| Formula | Functional | Remark | Result |
|---|---|---|---|
| Pm-3m TiRu(100) on Fm-3m Cu(111), fit 3 | r²SCAN+rVV10 | - | work of separation 3.55 J/m²; shortest distance across 2.47 Å; contact potential -1.07 eV |
| cadmium oxide (100) on aluminum fluoride (10-14) | r²SCAN+rVV10 with HSE06 band edges | - | valence offset (film less substrate) 5.63 eV; conduction offset (film less substrate) -4.24 eV |
| Fm-3m VN(100) on Fm-3m Cs2PtCl6(100) | r²SCAN+rVV10 | - | shortest distance across 3.01 Å; interface dipole 0.0912 eV |
| ScPtSb(100) contacted by vanadium nitride (100) | r²SCAN+rVV10 with HSE06 band edges | this method failed a lab check: a barrier's change between two metals on one substrate | electron barrier 0.952 eV; hole barrier -0.175 eV |
| niobium(110) on lead sesquioxide (100) | r²SCAN+rVV10 | this method failed a lab check: work of separation | work of separation 3.66 J/m² |
| Ir3Hf gate on amorphous alumina | r2SCAN meta-GGA | a learned potential made the glass | work function of the parted electrode 4.18 eV; unrelaxed work of separation 2.30 J/m² |
| tin monoxide (001) on silicon(110), lattice match 3 | r²SCAN+rVV10 with HSE06 band edges | - | valence offset (film less substrate) 0.278 eV; conduction offset (film less substrate) -0.595 eV |
| SrHg(100) on Ba2NF(10-14) | r²SCAN+rVV10 | - | shortest distance across 2.32 Å; interface dipole 2.16 eV |
| zinc telluride (001) contacted by molybdenum | r²SCAN with HSE06 band edges | this method failed a lab check: a barrier's change between two contacts on one III–V crystal; this method failed a lab check: a barrier's change between two nitrides or other such compounds on Si or Ge | electron barrier 1.41 eV; hole barrier 0.545 eV |
| lead selenide (100) on Ba2ZnN2(001) | r²SCAN+rVV10 | - | work of separation 0.986 J/m²; shortest distance across 2.64 Å; interface dipole 3.08 eV |
| P-3m1 Ge2Sb2Te5(0001) on C2/c YNbO4(010) | r²SCAN+rVV10 | - | work of separation 0.324 J/m²; shortest distance across 3.20 Å; interface dipole -0.210 eV |
| InGaAs2(110) contacted by hafnium nitride | r2SCAN meta-GGA | - | interface energy 1.44 J/m² |